4H-silicon carbide, nearest-neighbor Be_Si–F_i pair, 4H polytype, charge -1, on the Si site with 4 C at 1.89 to 1.90 Å, atom: F with 1 C at 1.46 Å and 1 Be at 1.54 Å, part of the defect
functional: PBEsol ΔSCF on r²SCAN geometries
remark: such values missed their lab check, which had only other elements
core-level F 1s binding-energy shift (relative to F on C's site at charge +1): -1.09 eV

SiCl(CH3)(NH2)2 + NH3 → SiCl(NH2)3 + CH4 (gas-phase protonolysis)
functional: ωB97M-V//ωB97X-D3(BJ)
Eckart tunneling factor at the highest transition state (100 °C): 6.5
Eckart tunneling factor at the highest transition state (200 °C): 2.7
Eckart tunneling factor at the highest transition state (300 °C): 1.9
Eckart tunneling factor at the highest transition state (400 °C): 1.6

Hf2Si2O5N2 (amorphous), reaction Si-N + HCl → Si-Cl + H-N of one molecule with one Si-N bond, at one 1.72 Å bond picked as typical, with the attacked Si bonded to 2 O and 2 N, and the leaving N to 3 Si at angles of 109° and 128° to the bond
functional: transition-state theory on r²SCAN+rVV10
remark: not checked against measurements; a learned potential made the glass; other bonds change too; may be several orders of magnitude too high; the search is unsure in glasses with a metal; includes the molecule's move from another atom, where it may react more easily; the attacked bond doesn't fully break; no tunnelling or back reaction
log10 of the rate constant in s⁻¹ (once the molecule is beside the bond, 25 °C): 10.5

adsorbed Ni monomer at a type-B step (triangular microfacet) on Pd(111)
functional: PBEsol
energy at the step's foot relative to the terrace: -0.829 eV

α-cristobalite SiO2(101) terminated by 4.9 non-geminal single silanol groups per nm², reaction Hf-O-H* + ZrCl4 → Hf-O-ZrCl3* + HCl (next cycle's ligand exchange; following O-H* + HfCl4 → O-HfCl3* + HCl and then O-HfCl3* + H2O → O-HfCl2(OH)* + HCl and then O-HfCl2(OH)* + H2O → O-HfCl(OH)2* + HCl and then O-HfCl(OH)2* + H2O → O-Hf(OH)3* + HCl; the grafted Hf is bonded to one O and one OH of the surface), 1.63 nm² cell
functional: r²SCAN+rVV10
remark: this method missed its lab check on barriers; a lower path may exist
activation barrier (from the adsorbed state): 1.21 eV
overall barrier (largest rise from any state to a later one, desorption included): 1.47 eV

interstitial Pd in amorphous Ti42Si8N50, relaxed from the largest voids, mean over sites
functional: r²SCAN
remark: not checked against measurements; a learned potential made the glass; an estimate, as the glass settled further at some sites; the glass settled further at some sites
solution energy (against bulk Pd): -0.16 eV

cubic strontium titanate (space group #221), point defect Re_Sr
functional: DD-RSH-CAM
remark: spin-orbit coupling matters here, and is left out; less sure for a partly filled d or f shell; an unsure finite-size correction
transition level above valence band (+5/+4): 1.74 eV
transition level below conduction band (+5/+4): 2.53 eV

a-InGaZnO (In:Ga:Zn = 4:1:1), O atom (bonded to 4 In at 2.11 to 2.50 Å), defect-free, quenched sample 6
functional: r²SCAN
remark: such values missed their lab check; a learned potential made the glass
quadrupole coupling C_Q of ¹⁷O: 1.86 MHz
field-gradient asymmetry η: 0.07

vanadium aluminum carbide (V2AlC) (space group #194), point defect Os_i
functional: PBEsol on r²SCAN geometries
remark: not checked against measurements
solution energy (against bulk Os): 3.53 eV

insertion GeCl4(g) + SiHCl(g) → GeCl3SiHCl2(g)
functional: ωB97X-D3(BJ)
Ge-Cl distance (broken bond, in the product): 3.53 Å
Ge-Cl Mayer bond order (broken bond, in the product): 0.00
Ge-Si distance (new bond in the product): 2.36 Å
Ge-Si Mayer bond order (new bond in the product): 0.84
Si-Cl distance (new bond in the product): 2.03 Å
Si-Cl Mayer bond order (new bond in the product): 1.22

inverse spinel zinc orthostannate (space group #91), point defect F_i
functional: r²SCAN with HSE06 band edges
remark: a lower state may be missing
zero phonon line (electron capture at charge 0): 1.87 eV
relaxation energy (electron capture at charge 0): 0.43 eV
mean phonon energy (electron capture at charge 0): 57 meV
lower bound on the Huang Rhys factor (electron capture at charge 0): 7.7
classical barrier to nonradiative capture (electron capture at charge 0): 1.18 eV
emission width at 300 K (electron capture at charge 0): 0.41 eV

bixbyite In2O3 (space group Ia-3), N on O's site, net spin 1 μB at charge 0 and 0 μB at charge -1
functional: DD-r²SCAN
remark: the host also self-traps holes; such barriers missed their lab check, and real ones can be far lower
classical capture barrier from the configuration-coordinate curves (hole capture at charge -1): 1.05 eV
Marcus capture barrier (hole capture at charge -1): 0.46 eV

vacant O site with NH introduced, near the interface of amorphous ZrO2 on amorphous Al2O3, 0.1 Å into the amorphous Al2O3 from interface 1
functional: r²SCAN
remark: one site in one model; not checked against measurements
binding energy (positive if bound) relative to a free NH radical (charge +1 before and after): 4.54 eV
binding energy (positive if bound) relative to a free NH radical (charge 0 before and after): 7.01 eV
binding energy (positive if bound) relative to a free NH radical (Fermi level at the CBM of amorphous ZrO2): 7.01 eV

a-InGaZnO4 (low density, 5.24 g/cc), O atom (neighbours Ga at 1.75 Å (which has 3 O), Zn at 1.98 Å (5 O), Zn at 2.01 Å (4 O); 3.06 Å from the defect) at an O vacancy (charge +2; the missing O was bonded to 2 Ga and 1 Zn; nearest metals Ga at 2.3 Å, Ga at 2.8 Å, Zn at 3.4 Å and In at 4.0 Å)
functional: r²SCAN with half a core hole
remark: such values missed their lab check; a learned potential made the glass
shift of the onset of the O K-edge absorption (relative to the same atom without the defect): -1.72 eV
shift of the centroid of the O K-edge absorption (relative to the same atom without the defect): -0.56 eV

Na2Si2O5 (amorphous), one He atom, at one cell's bottleneck, in a ring of 1 Na, 5 Si and 6 O atoms, centred 1.51 Å from the nearest atom of the undisturbed glass, closest contact He to Na 2.01 Å, at the transition state
functional: r²SCAN+rVV10
remark: a learned potential made the glass; the top is approximate, as no saddle converged
harmonic wavenumber of the guest with the glass held still (highest mode): 560 cm-1
harmonic wavenumber of the guest with the glass held still (2nd highest mode): 390 cm-1

amorphous In-Ga-Zn oxide (In:Ga:Zn = 2:1:1), Ga atom (with a share of the trapped electrons; neighbours O at 1.93, 1.93, 2.00 and 2.27 Å; nearest metal Ga at 2.56 Å; 1.59 Å from the defect) at an O vacancy (charge 0; the missing O was bonded to 1 In, 2 Ga and 1 Zn; nearest metals Ga at 1.6 Å, Ga at 1.6 Å, In at 2.2 Å, Zn at 2.4 Å and In at 3.7 Å)
functional: r²SCAN
remark: such values missed their lab check; a learned potential made the glass
quadrupole coupling C_Q of ⁷¹Ga: 18.6 MHz
field-gradient asymmetry η: 0.62